Calculated properties

| Crystal | Symmetry | Case | Functional | Remark | Result |
|---|---|---|---|---|---|
| W | Im-3m, no. 229 | uniaxial deformation normal to the (111) planes, Poisson effect suppressed | r2SCAN | - | volume change at 1.2% tensile strain 1.2 %; volume change at 3% tensile strain 3.0 %; volume change at 6% tensile strain 6.0 %; volume change at 9% tensile strain 9.0 %; volume change at 12% tensile strain 12.0 %; volume change at 15% tensile strain 15.0 % |
| Cu(110) + 8.4 H/nm² (adsorbed on the bare surface) | - | reaction H(g) → H(surface), in-plane supercell area: 0.72 nm2 | rev-vdW-DF2//r2SCAN+rVV10 | r2SCAN+rVV10 missed its lab check | mean differential reaction energy over the range from zero to this coverage -2.59 eV |